MgZn7S5Se3 [Cm, #8], Te_S center (site 3 of 5), 1-in-10 replacement by LDA → computed widest gap near the Fermi level 1.092 eV, computed gap between filled and empty levels 1.092 eV
WSi2O6 [C2/c] by B1WC → computed widest gap near the Fermi level 1.869 eV, computed gap between filled and empty levels 1.287 eV
zinc(II) oxide [Pm-3n, #223], N_O center, 1-in-12 replacement by HSE06 (remark: doubtful) → computed widest gap near the Fermi level 1.526 eV; vs lab value: undoped ZnO (wurtzite, P63mc): band gap 3.4 eV (300 K)
Sn3Ge2S5Se5 [P1, #1], Te_S center (site 2 of 5), 1-in-10 replacement by SCAN+rVV10 → computed widest gap near the Fermi level 0.257 eV, computed gap between filled and empty levels 0.257 eV
SiGe3N4O2 [P1] by r²SCAN → computed widest gap near the Fermi level 3.858 eV, computed gap between filled and empty levels 3.858 eV
stannite CZGSe by HSEsol (remark: doubtful) → computed widest gap near the Fermi level 0.909 eV; vs lab value: Cu2ZnGeSe4 (phase not stated): band gap 1.63 eV (direct)
Ga2S2Te [I41md, #109] by HSE06 → computed widest gap near the Fermi level 3.050 eV, computed gap between filled and empty levels 3.050 eV
NaCr5Se8 [C2/m], neutral Se vacancy (site 4 of 4), 28-atom cell by HSE06 → computed widest gap near the Fermi level 0.473 eV, computed gap between filled and empty levels 0.473 eV, net spin moment of the cell 32 μB, largest spin moment on one atom 3.619 μB
magnesium orthogermanate [Fd-3m, #227] by BLYP → computed widest gap near the Fermi level 3.513 eV, computed gap between filled and empty levels 3.513 eV; vs lab value: Mg2GeO4 (spinel, Fd-3m): optical gap 5.1 eV (film, spectroscopic ellipsometry)
LiVSe2 [R3m] by r²SCAN → computed widest gap near the Fermi level 0.466 eV, computed gap between filled and empty levels 0.466 eV
CuAsSe2 [Pnma, #62], neutral Se_i center, 32-atom supercell by OFR2 → computed widest gap near the Fermi level 0.214 eV, computed gap between filled and empty levels 0.214 eV
CsRb3Cd2Sn2 [Pm, #6], neutral Cs_Rb center (site 1 of 3), 32-atom supercell by TM → computed widest gap near the Fermi level 0.234 eV, computed gap between filled and empty levels 0.234 eV